Within transition-state theory on r2SCAN+rVV10, the reaction O-H* + Ru(cymene)(chd) → O-Ru(cymene)(chd·H)* (Ru(cymene)(chd) = (1,3-cyclohexadiene)(p-cymene)ruthenium) at a full inhibitor layer of bis(dimethylamino)dimethylsilane (bound by SiMe2(NMe2)2 + H* → SiC4H12N* + C2H7N; 2.1 per nm²), less one molecule per cell, on amorphous SiO2 with 4.1 OH per nm² (1.45 nm² cell, gas at 10 Pa) (remark: not checked against measurements; one patch of a glass that a learned potential made; the reference layer relaxed to a lower form; the slab has a lower form; with estimated vibrations) is found to have a Arrhenius activation energy of the reaction from the adsorbed state (250 °C) of 0.92 eV, a log10 of the prefactor of the reaction from the adsorbed state in s⁻¹ (250 °C) of 12.0, a log10 of the rate constant of the reaction from the adsorbed state in s⁻¹ (250 °C) of 3.1, a log10 of the reverse rate constant in s⁻¹ (250 °C) of 11.2 and a log10 of the forward rate per site in s⁻¹, ignoring the reverse reaction (250 °C) of -3.7.